Calculated properties

We ran DFT-r2SCAN on Tl2NiAsO4 [P21] and found that its net magnetization is 0.12 Bohr magnetons per atom. When Ni12PtFeMn2 [Pmmm, #47] is calculated with PW91, the net magnetization is 1.03 Bohr magnetons per atom. We ran rVV10 on VSnS4 [P2/m] and found that its net magnetization is 0.12 Bohr magnetons per atom. We ran r2SCAN+rVV10 on GeCr2SiSe6 [R3, #146] and found that its net magnetization is 0.60 Bohr magnetons per atom. When RuFe2Pt [P4/mmm] is calculated with DFT-PBE (remark: not the ground state; doubtful: it relaxed to a cell whose proportions differ from the given one's by over 8%), the net magnetization is 1.84 Bohr magnetons per atom. We ran DFT-PBEsol on ZrRu2SrO6 [R32, #155] (on the lattice of SrFe2ZrO6) and found that its net magnetization is 0.12 Bohr magnetons per atom. We ran LAK on CsNi2Se2 [I4/mmm, #139] and found that its net magnetization is 0.59 Bohr magnetons per atom. When PtCu4Co3 [P3m1, #156] (+0.8% biaxial strain in the (0001) plane) is calculated with DFT-PBEsol, the net magnetization is 0.60 Bohr magnetons per atom. We ran DFT-PBEsol on brannerite-type CuV2O6 [C2/m] (remark: not the ground state) and found that its net magnetization is 0.11 Bohr magnetons per atom. We ran vdW-DF-cx on CoGa2O4 [Fd-3m] (on the lattice of MnGa2O4) and found that its net magnetization is 0.00 Bohr magnetons per atom. We ran DFT-r2SCAN on CoScO3 [P63/mmc, #194] (at 3 GPa) and found that its net magnetization is 0.36 Bohr magnetons per atom. When Cu2NiCo [Imm2, #44] (+3% uniaxial strain along [001]) is calculated with DFT-PBEsol, the net magnetization is 0.48 Bohr magnetons per atom.